Within rev-vdW-DF2, the reaction HCl* → Cl* + H* on Si-terminated tetragonal MoSi2(112) precovered with 9.7 N per nm² (1.24 nm² cell) (remark: not checked against measurements; the surface itself rearranges; an adsorbed state may be short-lived; only a state on top of the layer, and a chemisorbed one may have been missed; the layer rearranges into a lower form than its reference; the layer has a lower arrangement that the search missed; may include a further rebuilding of the surface) is found to have a reaction energy (each species adsorbed separately) of -2.15 eV.
Within RPBE//rev-vdW-DF2, the reaction SiH(CH3)2* → Si(CH3)2* + H* on Cu(111) (remark: not checked against measurements) is found to have a reaction energy (each species adsorbed separately) of 0.13 eV.
The reaction H* + H* → H2(g) (recombinative desorption; both atoms leave one Ge atom) with both atoms from the first of two neighbouring top atoms that aren't dimerised (GeH-H and GeH-H) on H-covered Si(001)-2×1, with its top two layers of Ge (2.36 nm² cell) was studied in ωB97M-V//r²SCAN+rVV10 (remark: not checked against measurements), where its reaction energy (to the separated products) equals 1.03 eV and its reaction energy (to the adsorbed products, before desorption) equals 1.20 eV.
Within r²SCAN+rVV10//rev-vdW-DF2, the reaction SiHI2* → SiHI* + I* on Si-terminated ZrSi2(021) (axes c < a < b) (remark: not checked against measurements) is found to have a reaction energy (each species adsorbed separately) of -1.00 eV.